First-principles data

formula & space group & case & method & remark & result \\
\hline
clean (110)-oriented InSb surface & - & reaction Al(CH3)3(g) → Al(CH3)2* + CH3* (dissociative adsorption; Al(CH3)2 goes to the Sb atom and CH3 to the In atom) at two bonded surface atoms (bare In and bare Sb), A = 1.80 nm² per surface cell & ωB97M-V//r2SCAN+rVV10 & r2SCAN+rVV10 missed its lab check on barriers & activation energy with respect to the adsorbed reactant 0.33 eV; ΔE‡ measured from the infinitely separated reactants -0.48 eV; reverse barrier 0.41 eV; energetic span δE, max(E$_{j}$ − E$_{i}$) with state j after state i 0.33 eV \\
a-Ga-Zn-O (cation ratio Ga:Zn = 5:1) & - & Ga atom (bonded to 5 O; 3.84 Å from the defect) at an O vacancy holding one H (charge -1; as H on metal; the missing O was bonded to 2 Ga and 1 Zn; nearest metals Ga at 1.4 Å, Ga at 1.8 Å, Zn at 2.8 Å, Ga at 3.2 Å and Ga at 3.3 Å) & HSE06 on r2SCAN geometries & such values missed their lab check; a learned potential made the glass; metals trap two of the electrons & C_Q(⁷¹Ga) -11.1 MHz \\
CaIn$_{4}$Ni & Cmcm & - & r2SCAN + SOC + Boltzmann transport & the same calculation in r2SCAN missed its lab check & electron-phonon resistivity at 673 K along [100] 23.2 μΩ·cm; phonon-limited electrical resistivity along b at 673 K 51.1 μΩ·cm; phonon-limited electrical resistivity along c at 673 K 37.5 μΩ·cm; direction-averaged phonon-limited resistivity at 673 K 33.6 μΩ·cm \\
a-In-Ga-O (cation ratio In:Ga = 1:5) & - & O atom (bonded to 2 In and 1 Ga; 3.08 Å from the defect) at an O vacancy (charge +2; the missing O was bonded to 1 In and 2 Ga; nearest metals Ga at 1.9 Å, In at 2.2 Å, Ga at 2.3 Å, Ga at 3.2 Å and Ga at 3.3 Å) & DFT-r2SCAN & not checked against measurements; a learned potential made the glass; without the cell's charged background, about 0.2 eV higher per unit of positive charge; with the core hole its sign may differ & O 1s XPS binding energy shift (initial-state approximation) referenced to the mean of all O sites in the defect-free film -0.29 eV; initial-state O 1s core-level shift (CLS) from the same atom's binding energy in the pristine structure -0.25 eV \\
gaseous Hf(allyl)(NMe2)3 & - & name: (allyl)tris(dimethylamido)hafnium & binary-encounter-Bethe (BEB) theory on Hartree-Fock orbitals with an ωB97M-V threshold & not checked against measurements & electron-impact TICS at 8 eV 0.191 Å²; electron-impact TICS at 10 eV 1.13 Å²; electron-impact TICS at 12 eV 2.53 Å²; electron-impact TICS at 15 eV 5.53 Å²; electron-impact TICS at 20 eV 12.8 Å²; electron-impact TICS at 30 eV 23.7 Å² \\
gas-phase protolysis WHCp2Cl + HCl → WCp2Cl2 + H2 & - & - & PW6B95-D3(BJ)//ωB97X-D3(BJ) & the same calculation in ωB97M-V missed its lab check on activation energies & enthalpic barrier at 298 K from infinitely separated reactants along the singlet reaction path 126.7 kJ mol⁻¹ \\
bond-breaking step CH$_{3}$OH* → CH$_{2}$OH* + hydrogen adatom on molybdenum (321) with a preadsorbed N(CH$_{3}$)$_{2}$ density of 3.6 nm⁻² & - & in-plane cell area 1.11 nm² & harmonic transition-state theory on RPBE//rev-vdW-DF2 & - & log10 of the reverse rate coefficient in s⁻¹ per surface site at 300 °C, for unit coverages of the reacting species 4.8; base-10 logarithm of the reaction probability per incident gas molecule at 300 °C, if not blocked by the layer -17.9 \\
TaAl3 & I4/mmm & D022 structure, under a constant hydrostatic pressure of 4 GPa, in tension along [001], other stresses relaxed, stress and strain counted from the hydrostatic state & DFT-r2SCAN & past the first instability in r2SCAN & Cauchy stress at 32.5% tensile strain 36.3 GPa \\